DFT results

Q: What does DD-r²SCANH give for titanium oxydichloride (#44)?
A: The excess of the least direct gap over the band gap by DD-r2SCANH is 0.06 eV.

Task: estimate the DD-r²SCANH with spin-orbit coupling result for magnesium dimolybdate (#4).
Answer: excess of the least direct gap over the band gap by DD-r2SCANH 0.04 eV

Task: estimate the DD-r²SCANH with spin-orbit coupling result for TlBaOBr (#12).
Answer: excess of the least direct gap over the band gap by DD-r2SCANH 0.13 eV

Q: What does DD-r²SCANH with spin-orbit coupling give for Hf(HPO3)2 (#147)?
A: The excess of the least direct gap over the band gap by DD-r2SCANH is 0.07 eV.

Q: What does DD-r²SCANH with spin-orbit coupling give for BaBiO2I (#63)?
A: The excess of the least direct gap over the band gap by DD-r2SCANH is 0.12 eV.

Task: estimate the DD-r²SCANH result for NaScO2 (#194).
Answer: excess of the least direct gap over the band gap by DD-r2SCANH 0.56 eV

Q: What does DD-r²SCANH give for PrP5 (P21/m) (remark: 4f levels left out)?
A: The excess of the least direct gap over the band gap by DD-r2SCANH is 0.90 eV.